{"compound": "HfGe", "space_group": "Cmcm", "method": "HSE06", "remark": "doubtful", "mean Fermi velocity ⟨vF⟩ [10⁵ m/s]": 4.828}
{"compound": "Ag₃Cu", "space_group": "Pm3̄m", "method": "r2SCAN", "remark": "doubtful", "mean Fermi velocity ⟨vF⟩ [10⁵ m/s]": 10.41}
{"compound": "Y₂PdAg", "space_group": "P4/mmm", "system": "+2% biaxial strain in the (110) plane, other dimensions held", "method": "HSE06", "remark": "doubtful", "mean Fermi velocity ⟨vF⟩ [10⁵ m/s]": 6.556, "strain energy per atom [meV/atom]": 9.622}
{"compound": "WTa", "space_group": "Fd-3m", "system": "on the lattice of WMo", "method": "MS-B86bl", "remark": "doubtful", "mean Fermi velocity ⟨vF⟩ [10⁵ m/s]": 7.569}
{"compound": "PdV", "space_group": "Pm3̄m", "method": "r2SCAN+rVV10", "remark": "doubtful", "mean Fermi velocity ⟨vF⟩ [10⁵ m/s]": 3.515, "spin polarisation in the vicinity of the Fermi level [%]": 43.39}
{"compound": "TaNbMo₂", "space_group": "Fm3̄m", "method": "rMS-RPBEl", "mean Fermi velocity ⟨vF⟩ [10⁵ m/s]": 7.651, "E − E(P4/mmm) [meV/atom]": 0.71}
{"compound": "Pd₃Au", "space_group": "Cmmm", "method": "LDA", "remark": "doubtful", "mean Fermi velocity ⟨vF⟩ [10⁵ m/s]": 2.827}
{"compound": "TiZrZn₂", "space_group": "Fm3̄m", "method": "HSE06", "remark": "doubtful", "mean Fermi velocity ⟨vF⟩ [10⁵ m/s]": 3.241}
{"compound": "LaPt3", "space_group": "Pm-3m", "system": "on the lattice of LaSn3", "method": "HISS", "remark": "doubtful", "mean Fermi velocity ⟨vF⟩ [10⁵ m/s]": 7.416}
{"compound": "HfSi", "space_group": "Cmcm", "method": "MS-B86bl", "remark": "doubtful", "mean Fermi velocity ⟨vF⟩ [10⁵ m/s]": 5.425}
{"compound": "IrPt", "space_group": "P4/mmm", "method": "r2SCAN+rVV10", "remark": "doubtful", "mean Fermi velocity ⟨vF⟩ [10⁵ m/s]": 4.401}
{"compound": "MgCu₂Zn", "space_group": "P4/mmm", "method": "HISS+SOC", "remark": "doubtful", "mean Fermi velocity ⟨vF⟩ [10⁵ m/s]": 14.02}
{"compound": "Zr₂AgAl", "space_group": "P4/mmm", "system": "+1.5% uniaxial strain along [110]", "method": "AM05", "mean Fermi velocity ⟨vF⟩ [10⁵ m/s]": 3.601, "strain energy per atom [meV/atom]": 1.443, "σ (uniaxial, tension positive) [GPa]": 1.674}
{"compound": "B11 AgTi", "method": "LDA", "remark": "doubtful", "mean Fermi velocity ⟨vF⟩ [10⁵ m/s]": 2.297}
{"compound": "Au₂PdZn", "space_group": "P4/mmm", "method": "LAK", "remark": "doubtful", "mean Fermi velocity ⟨vF⟩ [10⁵ m/s]": 9.159}
{"compound": "BaRhZn₂", "space_group": "R3̄m", "method": "PBEsol", "remark": "doubtful", "mean Fermi velocity ⟨vF⟩ [10⁵ m/s]": 3.963}